We ran r2SCAN on ordered BeSn0.5Si0.5As2 (space group I-4, No. 82) (remark: signs depend on the cell's orientation) and found that its piezoelectric strain coefficient (d14) is -1.7 pC/N, its piezoelectric strain coefficient (d15) is -0.3 pC/N, its piezoelectric strain coefficient (d31) is -0.4 pC/N and its piezoelectric strain coefficient (d36) is -1.5 pC/N.

We ran r2SCAN on SnV4O12 (space group C2, No. 5) (remark: signs depend on the cell's orientation) and found that its piezoelectric strain coefficient (d14) is -4.3 pC/N, its piezoelectric strain coefficient (d16) is 1.9 pC/N, its piezoelectric strain coefficient (d21) is -8.6 pC/N, its piezoelectric strain coefficient (d22) is 11.3 pC/N, its piezoelectric strain coefficient (d23) is 1.2 pC/N and its piezoelectric strain coefficient (d25) is -3.5 pC/N.

When MgMnGa2O6 (space group R3, No. 146) is calculated with r2SCAN+U and HSE06 (remark: signs depend on the cell's orientation), the piezoelectric strain coefficient (d11) is -2.3 pC/N, the piezoelectric strain coefficient (d14) is 1.8 pC/N, the piezoelectric strain coefficient (d15) is -2.5 pC/N, the piezoelectric strain coefficient (d22) is -0.6 pC/N, the piezoelectric strain coefficient (d31) is -0.7 pC/N and the piezoelectric strain coefficient (d33) is 0.4 pC/N.

When Hg2SnSe4 (space group I-4, No. 82) is calculated with r2SCAN+rVV10 and r2SCAN (remark: signs depend on the cell's orientation), the piezoelectric strain coefficient (d14) is 19.6 pC/N, the piezoelectric strain coefficient (d15) is 0.0 pC/N, the piezoelectric strain coefficient (d31) is -4.4 pC/N and the piezoelectric strain coefficient (d36) is 15.6 pC/N.

We ran r2SCAN+U and HSE06 on ordered inverse spinel Mg2MnO4 (remark: signs depend on the cell's orientation) and found that its piezoelectric strain coefficient (d14) is -0.2 pC/N.

When Cd2OS (space group Cmc2_1, No. 36) is calculated with r2SCAN (remark: signs depend on the cell's orientation), the piezoelectric strain coefficient (d15) is 18.1 pC/N, the piezoelectric strain coefficient (d24) is 19.9 pC/N, the piezoelectric strain coefficient (d31) is 13.3 pC/N, the piezoelectric strain coefficient (d32) is 23.2 pC/N and the piezoelectric strain coefficient (d33) is -47.5 pC/N.

We ran r2SCAN+rVV10 and r2SCAN on Ge(BF4)2 (space group C2, No. 5) (remark: signs depend on the cell's orientation) and found that its piezoelectric strain coefficient (d34) is 36.9 pC/N and its piezoelectric strain coefficient (d36) is -4.8 pC/N.

When LaMgFeSnO6 (space group Pc) is calculated with r2SCAN+U and HSE06 (remark: signs depend on the cell's orientation), the piezoelectric strain coefficient (d11) is 3.5 pC/N, the piezoelectric strain coefficient (d12) is -1.4 pC/N, the piezoelectric strain coefficient (d13) is -3.2 pC/N, the piezoelectric strain coefficient (d15) is -1.6 pC/N, the piezoelectric strain coefficient (d24) is -2.3 pC/N and the piezoelectric strain coefficient (d26) is -3.5 pC/N.